Computed values

Q: What does r2SCAN molecular dynamics give for the recoil ejection of HfCl from the surface of initially bare amorphous HfO2, then modified (added HCl: 0.8 per nm²) (kick along the outward normal to the group HfCl as a whole, which has 5 Hf-O bonds to the surface and whose Hf lies 2.21 Å below the highest atom, 1.19 nm² cell at 0 K) (remark: not checked against measurements; may be off, as the trajectory didn't conserve energy well; a learned potential made the glass)?
A: The estimated asymptotic outward kinetic energy of HfClO2 for an initial recoil energy of 25.37 eV is 0.05 eV.